With r2SCAN+U+rVV10, we obtain for Co9Ti3Si16B2O50 (space group P1) an exfoliation energy of 4.3 meV Å⁻².
With r2SCAN+U+rVV10, we obtain for Mn13(As3O6)4(OH)14 (space group No. 2) an exfoliation energy of 12.8 meV Å⁻².
Calculations on AsSe2 (space group No. 14) with r2SCAN+rVV10 yield an exfoliation energy of 21.8 meV Å⁻².
With r2SCAN+rVV10, we obtain for 3R-NbS2 (space group No. 160) an exfoliation energy of 22.3 meV Å⁻².